GaP, Hf_Ga defect by DD-RSH-CAM (remark: spin-orbit coupling matters here, and is left out; less sure for a partly filled d or f shell; this method missed its lab check) => trap level Et − Ev (1+/0) 1.64 eV, trap depth Ec − Et (1+/0) 0.67 eV, trap level Et − Ev (0/1−) 2.14 eV, trap depth Ec − Et (0/1−) 0.17 eV